Simulation summary

We ran PET-OMat-S (machine-learned potential) on In3Ga2As4Sb in R3m (remark: without LO-TO splitting) and found that its highest zone-center phonon is 237 cm-1.
When MgCd2Zn2Se5 in R3m is calculated with GGA-PBEsol (remark: without LO-TO splitting), the highest zone-center phonon is 308 cm-1.
When CoNiCu4 in Cm is calculated with GGA-PBEsol (remark: without LO-TO splitting), the highest zone-center phonon is 282 cm-1.
We ran GGA-PBEsol on CoPd2 in I4/mmm (remark: without LO-TO splitting) and found that its highest zone-center phonon is 250 cm-1.
When Ag8In in I4/mmm is calculated with GGA-PBEsol (remark: without LO-TO splitting), the highest zone-center phonon is 152 cm-1.
We ran PET-OMAD-S (machine-learned potential) on Sc2TiNbGe2 in P-4m2 (remark: without LO-TO splitting) and found that its highest zone-center phonon is 282 cm-1.
We ran SevenNet-l3i5 (machine-learned potential) on MnCu2Ga in Fm-3m (remark: without LO-TO splitting) and found that its highest zone-center phonon is 174 cm-1.
We ran GGA-PBEsol on Ti4In2C in I4_1/amd (remark: without LO-TO splitting) and found that its highest zone-center phonon is 673 cm-1.
When Mo2Pd3 in I4/mmm is calculated with PET-OMat-S (machine-learned potential) (remark: without LO-TO splitting), the highest zone-center phonon is 215 cm-1.
We ran GGA-PBEsol on MoPd2Au2 in P-3m1 (remark: without LO-TO splitting) and found that its highest zone-center phonon is 216 cm-1.
We ran PET-OMat-S (machine-learned potential) on Hf2RhAu3 in P4mm (remark: without LO-TO splitting) and found that its highest zone-center phonon is 166 cm-1.
When Y2PtSi in Amm2 is calculated with PET-OMAD-S (machine-learned potential) (remark: without LO-TO splitting), the highest zone-center phonon is 297 cm-1.